Calculated properties

hexagonal trilithium phosphide, at p = 3 GPa | HSE06@PBE | computed band gap Eg 1.22 eV
Pt4MoHf (space group Pmmm, #47) | vdW-DF-cx | average volume per atom 15.8 Å³/atom
CsRbLa2O4 (space group P-6m2) | PET-OMat-S+D3(BJ) (machine-learned potential) | lowest zone-center optical phonon frequency (negative if imaginary) 35.11 cm^-1 | average κL at 300 K 3.913 W/(m K) | κL perpendicular to c at 300 K 4.983 W/(m K) | c-axis phonon thermal conductivity κph at T = 300 K 1.772 W/(m K) | isotropic average of the lattice thermal conductivity tensor at 300 K in the absence of isotopic disorder 3.922 W/(m K)
LiScNiSi (space group F-43m), +2.4% biaxial strain in the (001) plane, other dimensions held | Hartree-Fock (remark: without LO-TO splitting) | ω_max(Γ) 413 cm^-1